Within PBE0-D3(BJ) on r2SCAN+rVV10 geometries, the reaction Si-O + H2O → Si-OH + H-O of one molecule with one Si-O bond in amorphous ZrSiO₄ network (one site selected for a low-lying product, d(Si–O) = 1.62 Å, attacked Si with 4 O neighbors, leaving O with 1 Si and 2 Zr, ∠ at O = 90° and 171° from this bond) (remark: a learned potential made the glass; the attacked bond doesn't fully break; a higher saddle may lie on the way) is found to have a calculated transition-state band gap at Γ of 6.24 eV.

The reaction Al-O + CH3OH → Al-OCH3 + H-O of one molecule with one Al-O bond in amorphous Al₂O₃ network (at one representative 1.91 Å Al–O bond, attacked Al coordinated by 5 O, leaving O by 4 Al at 91°, 92° and 156° to that bond) was studied in PBE0-D3(BJ) on r2SCAN+rVV10 geometries (remark: a learned potential made the glass), where its calculated E_g(Γ) before the molecule arrives equals 6.40 eV and its calculated Γ-point band gap of the supercell in the pre-reaction complex equals 6.42 eV.

The reaction Si-C + HF → Si-F + H-C of one molecule with one Si-C bond in organosilicate glass (SiCOH) with CH2 as a quarter of its bridges (modelled as Si32C16O48H32) (at one 1.87 Å bond picked for a low product, with the attacked Si bonded to 2 O and 2 C, and the leaving C to 2 H and 2 Si at angles of 107°, 111° and 116° to the bond) was studied in PBE0-D3(BJ) on r2SCAN+rVV10 geometries (remark: the glass is a bond-switching model), where its calculated E_g(Γ) before the molecule arrives equals 7.13 eV, its calculated Γ-point band gap of the supercell in the pre-reaction complex equals 7.24 eV, its calculated transition-state band gap at Γ equals 7.26 eV and its calculated E_g(Γ) of the product cell equals 7.38 eV.

The reaction Hf-O + H2O → Hf-OH + H-O of one molecule with one Hf-O bond in amorphous HfSiO₄ network (one bond chosen as representative, 2.07 Å long, coordination 6 O at the attacked Hf and 3 Hf at the leaving O, angles to the bond at that O 98° and 138°) was studied in PBE0-D3(BJ) on r2SCAN+rVV10 geometries (remark: a learned potential made the glass; the attacked bond doesn't fully break), where its calculated transition-state band gap at Γ equals 6.50 eV and its calculated E_g(Γ) of the product cell equals 6.38 eV.

The reaction Hf-O + HF → Hf-F + H-O of one molecule with one Hf-O bond in amorphous HfAl₂O₅ network (one bond chosen as representative, 2.29 Å long, coordination 7 O at the attacked Hf and 3 Hf at the leaving O, angles to the bond at that O 94° and 103°) was studied in r2SCAN+rVV10 (remark: a learned potential made the glass; the molecule falls apart with no barrier), where its calculated E_g(Γ) of the product cell equals 4.54 eV.

The reaction Si-N + NH3 → Si-NH2 + H-N of one molecule with one Si-N bond in amorphous Si₄O₅N₂ network (attack at Si bearing 1 O and 3 N, one 1.71 Å bond chosen as representative, leaving N attached to 3 Si with its other bonds 113° and 119° from it) was studied in PBE0-D3(BJ) on r2SCAN+rVV10 geometries (remark: a learned potential made the glass), where its calculated E_g(Γ) before the molecule arrives equals 6.73 eV and its calculated Γ-point band gap of the supercell in the pre-reaction complex equals 6.51 eV.

Within PBE0-D3(BJ) on r2SCAN+rVV10 geometries, the reaction Si-Si + NH3 → Si-NH2 + H-Si of one molecule with one Si-Si bond in a-SiC:H with 42 at.% H (modeled as Si₄₀C₄₄H₆₀) (one representative bond, r = 2.21 Å, attacked atom Si (neighbors H ×1, C ×2, Si ×1), leaving atom Si (neighbors C ×3, Si ×1, angles to the bond 88°/100°/115°)) (remark: the glass is a bond-switching model; the attacked bond doesn't fully break) is found to have a calculated transition-state band gap at Γ of 4.31 eV and a calculated E_g(Γ) of the product cell of 4.18 eV.

Within r2SCAN+rVV10, the reaction Si-O + HCl → Si-Cl + H-O of one molecule with one Si-O bond in Si₃₆F₈O₆₈ model of FSG (SiOF) containing 7 atom % F (attack on the Si of an SiO4 unit at one 1.62 Å bond chosen for a low saddle point, leaving O shared by 2 Si with a bridging angle of 131°) (remark: the glass is a bond-switching model; leaves out any barrier to the bond's final parting; a higher saddle may lie on the way) is found to have a calculated transition-state band gap at Γ of 5.22 eV.